Simulation summary

orthorhombic NbTiO4 (Cmmm); PBEsol; electronic density of states near the Fermi level (within about 0.2 eV) 0.591 states/eV per atom
monoclinic ZnNiS4 (P2_1/c), (0 1 0) surface, 5.7 Å thick; LDA; electronic density of states near the Fermi level (within about 0.2 eV) 0.676 states/eV per atom
trigonal Mo2Nb (P-3m1), (10-10) surface, 7.7 Å thick; PBEsol; electronic density of states near the Fermi level (within about 0.2 eV) 0.818 states/eV per atom
Mn2CoNi (P4/mmm); PW91; electronic density of states near the Fermi level (within about 0.2 eV) 0.743 states/eV per atom; average band velocity magnitude at E_F 2.663 10⁵ m/s; spin polarisation near the Fermi level 44.96 %; maximum local spin moment 3.180 Bohr magnetons
orthorhombic copper germanium telluride (Cu2GeTe3) (Imm2), (1 0 0) surface, 8.5 Å thick; rev-vdW-DF2 (remark: doubtful); electronic density of states near the Fermi level (within about 0.2 eV) 0.283 states/eV per atom
orthorhombic Nb2Ti3N5 (Immm), (0 0 1) surface, 22.8 Å thick; LDA (VWN); electronic density of states near the Fermi level (within about 0.2 eV) 0.461 states/eV per atom
lutetium monoselenide (LuSe), (110) surface slab, approx. thickness 10 Å, Sc instead of the outermost Lu; PBEsol; electronic density of states near the Fermi level (within about 0.2 eV) 0.710 states/eV per atom
Nb2AsP (Imm2), (100) surface, 10.1 Å film; PBE; electronic density of states near the Fermi level (within about 0.2 eV) 0.590 states/eV per atom
corundum-type titanium sesquioxide, (0001) surface, 6.9 Å thick; RPBE; electronic density of states near the Fermi level (within about 0.2 eV) 1.315 states/eV per atom
PdTeSe (P3m1), (11-20) surface, 7.9 Å film; r2SCAN+rVV10; electronic density of states near the Fermi level (within about 0.2 eV) 0.480 states/eV per atom
ZrTiN2 (P4/mmm), (110) surface, 6.6 Å film; PBEsol; electronic density of states near the Fermi level (within about 0.2 eV) 0.427 states/eV per atom
V2CN (P4/mmm), (110) surface, 4.1 Å film; PBEsol; electronic density of states near the Fermi level (within about 0.2 eV) 1.016 states/eV per atom
monoclinic RuMnP2 (P2_1/m), (0 0 1) surface, 6.0 Å thick; PBE (remark: doubtful); electronic density of states near the Fermi level (within about 0.2 eV) 1.117 states/eV per atom
monoclinic Co4Ir (C2/m), (1 0 0) surface, 10.9 Å thick; PBE; electronic density of states near the Fermi level (within about 0.2 eV) 1.376 states/eV per atom; spin polarisation near the Fermi level -47.62 %; maximum local spin moment 1.866 Bohr magnetons
rhombohedral ordered Sn2.5Ge0.5C2 (R3m); BLYP; electronic density of states near the Fermi level (within about 0.2 eV) 0.133 states/eV per atom
orthorhombic barium monosilicide (BaSi) (Cmcm), (1 0 0) surface, 4.9 Å thick; PBEsol; electronic density of states near the Fermi level (within about 0.2 eV) 0.996 states/eV per atom
monoclinic Ni2Rh3 (C2/m), (1 0 0) surface, 7.5 Å thick; PBE; electronic density of states near the Fermi level (within about 0.2 eV) 1.829 states/eV per atom; spin polarisation near the Fermi level -13.95 %; maximum local spin moment 0.765 Bohr magnetons
orthorhombic NbScSi2 (Pmc2_1), (0 1 0) surface, 5.2 Å thick; PBE; electronic density of states near the Fermi level (within about 0.2 eV) 0.969 states/eV per atom
tetragonal ordered RuGa0.5Al0.5 (P4/mmm), (1 1 0) surface, 4.2 Å thick; PBE; electronic density of states near the Fermi level (within about 0.2 eV) 1.592 states/eV per atom
tetragonal Ru2NbTi (P4/mmm); revPBE; electronic density of states near the Fermi level (within about 0.2 eV) 0.752 states/eV per atom; average band velocity magnitude at E_F 3.527 10⁵ m/s
monoclinic NbAlTe4 (P2/m), 2D form, N = 2 layers; PBE+D3(BJ) (remark: doubtful); electronic density of states near the Fermi level (within about 0.2 eV) 0.354 states/eV per atom
Zr4PtZn (C2/m), (100) surface, 16.1 Å film; LDA (remark: doubtful: the cell's symmetry or starting geometry may have kept it from a lower structure); electronic density of states near the Fermi level (within about 0.2 eV) 1.090 states/eV per atom
Pt2GeSi (Pmn21), (100) surface, 5.5 Å film; PBE; electronic density of states near the Fermi level (within about 0.2 eV) 0.451 states/eV per atom
orthorhombic WNbSi4 (Cmmm); PBEsol; electronic density of states near the Fermi level (within about 0.2 eV) 0.256 states/eV per atom; Hill shear modulus 167.4 GPa; E_VRH 396.0 GPa; VRH Poisson's ratio 0.182; polycrystalline longitudinal sound velocity 7.453 km/s; isotropic aggregate V_S 4.646 km/s
trigonal BiSnCuAu (P3m1), (11-20) surface, 4.4 Å thick; PBEsol; electronic density of states near the Fermi level (within about 0.2 eV) 0.353 states/eV per atom
titanium disilicide (TiSi2), (001) surface slab, approx. thickness 11 Å, V instead of the outermost Ti; PBEsol; electronic density of states near the Fermi level (within about 0.2 eV) 0.600 states/eV per atom
tetragonal Cu2BaPAs (I4mm), (1 0 0) surface, 4.1 Å thick; PBEsol (remark: doubtful); electronic density of states near the Fermi level (within about 0.2 eV) 0.350 states/eV per atom
Heusler Ni2MnSb (Fm-3m), (1 1 0) surface, 8.4 Å thick; LDA; electronic density of states near the Fermi level (within about 0.2 eV) 0.647 states/eV per atom; spin polarisation near the Fermi level -11.67 %; maximum local spin moment 4.200 Bohr magnetons
monoclinic SnHfSe2Te2 (Pm), 2D form, N = 2 layers; rev-vdW-DF2 (remark: doubtful); electronic density of states near the Fermi level (within about 0.2 eV) 0.255 states/eV per atom
orthorhombic PtZrGe2 (Pmn2_1); SCAN; electronic density of states near the Fermi level (within about 0.2 eV) 0.390 states/eV per atom
lanthanum dicarbide (LaC2), (110) surface slab, approx. thickness 14 Å, Ce instead of the outermost La; r2SCAN; electronic density of states near the Fermi level (within about 0.2 eV) 0.372 states/eV per atom; spin polarisation near the Fermi level 14.60 %; maximum local spin moment 0.960 Bohr magnetons
niobium metal (Nb), (0 0 1) surface, 14.7 Å thick; r2SCAN+SOC; electronic density of states near the Fermi level (within about 0.2 eV) 1.058 states/eV per atom